Simulation summary

## amorphous InGaZnO4 of low density (4.75 g/cm³), O atom (bonded to 3 In at 2.09 to 2.11 Å), defect-free, quenched sample 2
LAK on r2SCAN geometries results
remark: such values missed their lab check; a learned potential made the glass
¹⁷O quadrupolar coupling constant C_Q: 3.85 MHz

## non-crystalline In–Ga–Zn oxide with [In]:[Ga]:[Zn] = 4:2:3, O atom (bonded to 3 In and 1 Zn; 3.87 Å from the defect) at interstitial H (charge +1; as a hydroxyl; nearest metals Zn at 2.3 Å, Zn at 2.4 Å, Zn at 2.8 Å, In at 2.9 Å and Zn at 2.9 Å)
LAK on r2SCAN geometries results
remark: such values missed their lab check; a learned potential made the glass
¹⁷O quadrupolar coupling constant C_Q: -2.39 MHz